LuNi2Si2 [I4/mmm, tetragonal], r²SCAN geometry
functional: PBEsol + Boltzmann transport with a constant relaxation time
remark: the same calculation in r2SCAN missed its lab check on Hall coefficients for a constant mean free path
weak-field ordinary Hall coefficient at 295 K with the magnetic field along the a axis: 1.19 ×10⁻¹⁰ m³/C
ordinary weak-field Hall coefficient at 295 K with the field along the c axis (negative for electron-like carriers): -1.31 ×10⁻¹⁰ m³/C
directionally averaged low-field Hall coefficient R0 at T = 295 K: 0.355 ×10⁻¹⁰ m³/C

YMgAg [P-62m], r2SCAN structure
functional: PBEsol + Boltzmann transport with a constant mean free path
remark: the same calculation in r2SCAN missed its lab check; so anisotropic that a polycrystal's value can lie far from the mean
weak-field ordinary Hall coefficient at 295 K with the magnetic field along the a axis: 2.18 ×10⁻¹⁰ m³/C
ordinary weak-field Hall coefficient at 295 K with the field along the c axis (negative for electron-like carriers): 10.4 ×10⁻¹⁰ m³/C
directionally averaged low-field Hall coefficient R0 at T = 295 K: 4.93 ×10⁻¹⁰ m³/C

beta-MoNi4, r²SCAN geometry
functional: r2SCAN + Boltzmann transport with a constant mean free path
remark: this method missed its lab check
weak-field ordinary Hall coefficient at 295 K with the magnetic field along the a axis: 0.532 ×10⁻¹⁰ m³/C
ordinary weak-field Hall coefficient at 295 K with the field along the c axis (negative for electron-like carriers): 1.79 ×10⁻¹⁰ m³/C
directionally averaged low-field Hall coefficient R0 at T = 295 K: 0.951 ×10⁻¹⁰ m³/C

LaHg3 [P6_3/mmc, hexagonal], r²SCAN geometry
functional: HSE06 + Boltzmann transport with a constant relaxation time
remark: the same calculation in r2SCAN missed its lab check on Hall coefficients for a constant mean free path; the mean Hall coefficient's sign depends on the scattering that is assumed
weak-field ordinary Hall coefficient at 295 K with the magnetic field along the a axis: -2.68 ×10⁻¹⁰ m³/C
ordinary weak-field Hall coefficient at 295 K with the field along the c axis (negative for electron-like carriers): -0.804 ×10⁻¹⁰ m³/C
directionally averaged low-field Hall coefficient R0 at T = 295 K: -2.06 ×10⁻¹⁰ m³/C

Li3Tl [Fm-3m, cubic], r²SCAN geometry
functional: PBEsol + Boltzmann transport with a constant relaxation time
remark: the same calculation in r2SCAN missed its lab check on Hall coefficients for a constant mean free path
initial slope dρ_H/dB of the ordinary Hall resistivity at 295 K (negative if electron-like): 1.15 ×10⁻¹⁰ m³/C

lanthanum tritelluride [Cmcm, orthorhombic], structure optimized with r2SCAN, axes chosen so that b > c > a
functional: r2SCAN+SOC + Boltzmann transport with a constant mean free path
remark: the same calculation in r2SCAN missed its lab check; without dispersion, so weakly bound layers or chains may lie too far apart; may not be converged; so anisotropic that a polycrystal's value can lie far from the mean; numerically unsure, as it hardly conducts in one direction
weak-field ordinary Hall coefficient at 295 K with the magnetic field along the a axis: -10.9 ×10⁻¹⁰ m³/C
ordinary RH at 295 K (H ∥ b, low-field limit, negative if electron-like): 0.024 ×10⁻¹⁰ m³/C
ordinary weak-field Hall coefficient at 295 K with the field along the c axis (negative for electron-like carriers): -11.5 ×10⁻¹⁰ m³/C
directionally averaged low-field Hall coefficient R0 at T = 295 K: -7.46 ×10⁻¹⁰ m³/C

Lu3BC3 [Cmcm, orthorhombic], r²SCAN geometry, a < b < c setting
functional: LAK + Boltzmann transport with a constant mean free path
remark: the same calculation in r2SCAN missed its lab check
weak-field ordinary Hall coefficient at 295 K with the magnetic field along the a axis: -29.6 ×10⁻¹⁰ m³/C
ordinary RH at 295 K (H ∥ b, low-field limit, negative if electron-like): -26.0 ×10⁻¹⁰ m³/C
ordinary weak-field Hall coefficient at 295 K with the field along the c axis (negative for electron-like carriers): 40.5 ×10⁻¹⁰ m³/C
directionally averaged low-field Hall coefficient R0 at T = 295 K: -5.06 ×10⁻¹⁰ m³/C

RbTe6 [C2/c], r2SCAN structure, axes b < a < c
functional: HSE06 + Boltzmann transport with a constant relaxation time
remark: the same calculation in r2SCAN missed its lab check on Hall coefficients for a constant mean free path; without dispersion, so weakly bound layers or chains may lie too far apart; so anisotropic that a polycrystal's value can lie far from the mean; numerically unsure, as it hardly conducts in one direction
directionally averaged low-field Hall coefficient R0 at T = 295 K: 50.1 ×10⁻¹⁰ m³/C

NiSi2P3 [Imm2, orthorhombic], structure optimized with r2SCAN, axes chosen so that b > c > a
functional: HSE06 + Boltzmann transport with a constant mean free path
remark: the same calculation in r2SCAN missed its lab check; so anisotropic that a polycrystal's value can lie far from the mean
weak-field ordinary Hall coefficient at 295 K with the magnetic field along the a axis: 101 ×10⁻¹⁰ m³/C
ordinary RH at 295 K (H ∥ b, low-field limit, negative if electron-like): 7.11 ×10⁻¹⁰ m³/C
ordinary weak-field Hall coefficient at 295 K with the field along the c axis (negative for electron-like carriers): 8.23 ×10⁻¹⁰ m³/C
directionally averaged low-field Hall coefficient R0 at T = 295 K: 38.8 ×10⁻¹⁰ m³/C

LiPt7 [Fm-3m, cubic], r²SCAN geometry
functional: PBEsol + Boltzmann transport with a constant relaxation time
remark: the same calculation in r2SCAN missed its lab check on Hall coefficients for a constant mean free path; the mean Hall coefficient's sign depends on the scattering that is assumed
initial slope dρ_H/dB of the ordinary Hall resistivity at 295 K (negative if electron-like): -0.239 ×10⁻¹⁰ m³/C

C15 CsBi2, r²SCAN geometry
functional: LAK + Boltzmann transport with a constant mean free path
remark: the same calculation in r2SCAN missed its lab check; without dispersion, so weakly bound layers or chains may lie too far apart
initial slope dρ_H/dB of the ordinary Hall resistivity at 295 K (negative if electron-like): -0.442 ×10⁻¹⁰ m³/C

Sr3Al2Ge2 [Immm, orthorhombic], r²SCAN geometry, a < b < c setting
functional: r2SCAN + Boltzmann transport with a constant relaxation time
remark: this method missed its lab check on Hall coefficients for a constant mean free path; so anisotropic that a polycrystal's value can lie far from the mean
weak-field ordinary Hall coefficient at 295 K with the magnetic field along the a axis: 7.74 ×10⁻¹⁰ m³/C
ordinary RH at 295 K (H ∥ b, low-field limit, negative if electron-like): 0.942 ×10⁻¹⁰ m³/C
ordinary weak-field Hall coefficient at 295 K with the field along the c axis (negative for electron-like carriers): 5.76 ×10⁻¹⁰ m³/C
directionally averaged low-field Hall coefficient R0 at T = 295 K: 4.82 ×10⁻¹⁰ m³/C

Ti2C [Fd-3m], r2SCAN structure
functional: LAK + Boltzmann transport with a constant relaxation time
remark: the same calculation in r2SCAN missed its lab check on Hall coefficients for a constant mean free path
initial slope dρ_H/dB of the ordinary Hall resistivity at 295 K (negative if electron-like): 1.10 ×10⁻¹⁰ m³/C

Mo5Ge3 [I4/mcm, tetragonal], r²SCAN geometry
functional: PBEsol + Boltzmann transport with a constant mean free path
remark: the same calculation in r2SCAN missed its lab check
weak-field ordinary Hall coefficient at 295 K with the magnetic field along the a axis: -5.83 ×10⁻¹⁰ m³/C
ordinary weak-field Hall coefficient at 295 K with the field along the c axis (negative for electron-like carriers): 2.12 ×10⁻¹⁰ m³/C
directionally averaged low-field Hall coefficient R0 at T = 295 K: -3.18 ×10⁻¹⁰ m³/C

Tl [P63/mmc], r2SCAN structure
functional: r2SCAN + Boltzmann transport with a constant mean free path
remark: this method missed its lab check
weak-field ordinary Hall coefficient at 295 K with the magnetic field along the a axis: -1.01 ×10⁻¹⁰ m³/C
ordinary weak-field Hall coefficient at 295 K with the field along the c axis (negative for electron-like carriers): -1.55 ×10⁻¹⁰ m³/C
directionally averaged low-field Hall coefficient R0 at T = 295 K: -1.19 ×10⁻¹⁰ m³/C

LaRhSi3 [I4mm, tetragonal], r²SCAN geometry
functional: r2SCAN + Boltzmann transport with a constant relaxation time
remark: this method missed its lab check on Hall coefficients for a constant mean free path
weak-field ordinary Hall coefficient at 295 K with the magnetic field along the a axis: 1.28 ×10⁻¹⁰ m³/C
ordinary weak-field Hall coefficient at 295 K with the field along the c axis (negative for electron-like carriers): 4.24 ×10⁻¹⁰ m³/C
directionally averaged low-field Hall coefficient R0 at T = 295 K: 2.27 ×10⁻¹⁰ m³/C